TbTmGeCl$_2$ (P3m1) was studied in r2SCAN+rVV10, where its ΔH$_f$ equals -1.9 eV per atom.
Within r2SCAN+U, Ca$_3$Fe$_2$W$_2$O$_{12}$ (Pm) is found to have a ΔH$_f$ of -2.5 eV per atom.
KCaPSe4 (P21/m) was studied in r2SCAN+rVV10, where its ΔH$_f$ equals -1.1 eV per atom.
CsAg$_3$Ca$_4$Br$_{12}$ (Im-3) was studied in r2SCAN+rVV10, where its ΔH$_f$ equals -1.7 eV per atom.
MgO (Ibam) was studied in r²SCAN, where its ΔH$_f$ equals -2.9 eV per atom. In the lab, MgO (Fm-3m) shows a formation enthalpy of -597.98 kJ/mol (298 K, fine-crystalline).
Within r2SCAN+rVV10, Mg3InTe4 (I-42m) is found to have a ΔH$_f$ of -0.8 eV per atom.
LiTiVO$_5$ (C2/c) was studied in r²SCAN, where its ΔH$_f$ equals -2.8 eV per atom.
Within r²SCAN, YSc$_2$AgC (P4/mmm) is found to have a ΔH$_f$ of -0.4 eV per atom.
Sr$_8$RhCu$_2$ (C2/m) was studied in r2SCAN+rVV10, where its ΔH$_f$ equals 0.0 eV per atom.
NiGa (P6/mmm) was studied in r²SCAN, where its ΔH$_f$ equals -0.4 eV per atom. Measurements on NiGa (B2, Pm-3m) find a formation enthalpy of -91 kJ/mol.
RhPdBi$_4$ (P4/mmm) was studied in r2SCAN+rVV10, where its ΔH$_f$ equals -0.2 eV per atom.
Within r2SCAN+rVV10, C15H8Br2O3 (P-1) is found to have a ΔH$_f$ of -0.1 eV per atom.
Within r²SCAN, Y$_2$Pd$_6$P$_3$ (P-62m) is found to have a ΔH$_f$ of -1.0 eV per atom.
Ti5Rh4Au (Pmmm) was studied in r²SCAN, where its ΔH$_f$ equals -0.7 eV per atom.
SrTeSe$_2$ (Pm) was studied in r2SCAN+rVV10, where its ΔH$_f$ equals -1.2 eV per atom.
ScTi$_2$Al$_3$ (Imma) was studied in r²SCAN, where its ΔH$_f$ equals -0.4 eV per atom.